{"compound": "4H-SiC (P63mc) with a substitutional Tl concentration of 1.3×10²¹/cm³ (2.78% of C lattice sites)", "system": "periodic array of neutral dopants, site beside 4 Si (hexagonal), at the undoped r2SCAN lattice, site symmetry 3m, no spin-orbit coupling", "method": "TASK on r2SCAN geometries", "remark": "not checked against measurements; another form is close in energy, and other methods may prefer it", "computed mean energy of the third-lowest minority-spin impurity band in the gap (above the valence band edge) [eV]": 2.28, "computed bottom of the third-lowest minority-spin impurity band in the gap (above the valence band edge) [eV]": 1.86, "computed top of the third-lowest minority-spin impurity band in the gap (above the valence band edge) [eV]": 2.59, "filling of the third-lowest minority-spin impurity band in the gap [%]": 39, "share on Tl of the third-lowest minority-spin impurity band in the gap [%]": 31, "share on Tl's neighbors of the third-lowest minority-spin impurity band in the gap [%]": 24}